First-principles data

Task: estimate the HSE06 result for the La_Hf–H_i complex in baddeleyite-type HfO2 (most stable geometry for each charge state) (remark: not checked against measurements).
Answer: lowest eigenvalue of the elastic dipole tensor in charge state 0 (positive for lattice expansion) 14.5 eV, intermediate eigenvalue of the elastic dipole tensor in charge state 0 (positive for lattice expansion) 22.7 eV and highest principal component of the elastic dipole tensor, P_max (charge state 0, positive for expansion of the host) 23.8 eV

Task: estimate the r²SCAN result for the B_C–S_C complex in 4H-SiC (most stable geometry for each charge state) (remark: not checked against measurements).
Answer: lowest diagonal component of the elastic dipole tensor in its principal axes, for charge state -1 and a Fermi level at the valence band edge (positive if it swells the crystal) 20.4 eV, intermediate principal value of the elastic dipole tensor (positive = expansive) for charge state -1, Fermi level at the VBM 23.2 eV and largest principal value of the elastic dipole tensor in charge state -1 with the Fermi level at the VBM (positive for lattice expansion) 24.9 eV

Task: estimate the r²SCAN result for the La_Zr–Vac_O complex in monoclinic ZrO2 (most stable geometry for each charge state) (remark: not checked against measurements).
Answer: lowest diagonal component of the elastic dipole tensor in its principal axes, for charge state -1 and a Fermi level at the valence band edge (positive if it swells the crystal) 4.5 eV, intermediate principal value of the elastic dipole tensor (positive = expansive) for charge state -1, Fermi level at the VBM 13.3 eV and largest principal value of the elastic dipole tensor in charge state -1 with the Fermi level at the VBM (positive for lattice expansion) 19.4 eV

Task: estimate the r²SCAN result for interstitial Br in wurtzite ZnO [P63mc] (in the lowest form on its migration path) (remark: a rival form or path lies close; not checked against measurements).
Answer: lowest diagonal component of the elastic dipole tensor in its principal axes, for charge state -1 and a Fermi level at the valence band edge (positive if it swells the crystal) 20.6 eV, intermediate principal value of the elastic dipole tensor (positive = expansive) for charge state -1, Fermi level at the VBM 21.0 eV and largest principal value of the elastic dipole tensor in charge state -1 with the Fermi level at the VBM (positive for lattice expansion) 24.4 eV

Task: estimate the DD-r²SCAN result for the Li_Mg–Ti_Mg complex in B1 MgO (most stable geometry for each charge state) (remark: not checked against measurements).
Answer: lowest diagonal component of the elastic dipole tensor in its principal axes, for charge state +1 and a Fermi level at the valence band edge (positive if it swells the crystal) -0.8 eV, intermediate principal value of the elastic dipole tensor (positive = expansive) for charge state +1, Fermi level at the VBM 0.0 eV and largest principal value of the elastic dipole tensor in charge state +1 with the Fermi level at the VBM (positive for lattice expansion) 0.6 eV

Q: What does r²SCAN give for Hf_i in bixbyite Y2O3 (lowest-energy structure on the migration pathway) (remark: not checked against measurements)?
A: The lowest diagonal component of the elastic dipole tensor in its principal axes, for charge state +2 and a Fermi level at the valence band edge (positive if it swells the crystal) is 10.5 eV, the intermediate principal value of the elastic dipole tensor (positive = expansive) for charge state +2, Fermi level at the VBM is 10.5 eV and the largest principal value of the elastic dipole tensor in charge state +2 with the Fermi level at the VBM (positive for lattice expansion) is 17.1 eV.

Task: estimate the PBEsol result for the Pd_Ni–Vac_Ni complex in cubic Ni [Fm-3m, no. 225] (lowest-energy structure on the migration pathway) (remark: a rival form or path lies close; the same calculation in RPBE missed its lab check).
Answer: minimum principal component of the elastic dipole tensor (positive = expansive) -0.5 eV, middle principal value of the elastic dipole tensor Pij (positive = expands the crystal) 1.7 eV and P1 (elastic dipole principal values ordered P1 ≥ P2 ≥ P3, positive for dilatation of the crystal) 2.4 eV

Q: What does HSE06 give for the Zr_Sc–H_i complex in cubic Sc2O3 (most stable geometry for each charge state) (remark: the pair may not be bound; not checked against measurements)?
A: The lowest diagonal component of the elastic dipole tensor in its principal axes, for charge state +2 and a Fermi level at the valence band edge (positive if it swells the crystal) is 3.5 eV, the intermediate principal value of the elastic dipole tensor (positive = expansive) for charge state +2, Fermi level at the VBM is 5.7 eV and the largest principal value of the elastic dipole tensor in charge state +2 with the Fermi level at the VBM (positive for lattice expansion) is 8.1 eV.